Computed values

compound  system  theory  remark  lowest harmonic frequency in the band [cm⁻¹]  harmonic wavenumber of the highest mode in the band [cm⁻¹]  ν̃_harm (E ⊥ surface) [cm⁻¹]  harmonic IR band position for light polarized parallel to the surface [cm⁻¹]
(101) surface of α-cristobalite SiO2 with 4.9 Q³ silanols/nm²  band of the bend of OH bonded to Si (mixed with the Si-O stretch of OH bonded to Si; motion of the slab's own bonds; 3 modes per cell) at the reacting site before the step O-HfBr3* + H2O → O-HfBr2(OH)* + HBr (earlier: HfBr4 binds at O-H and loses Br as HBr), 1.6 nm² surface cell  r²SCAN+rVV10  such values missed their lab check in r2SCAN+rVV10; less sure, as it couples to atoms that were held  863  901  892  873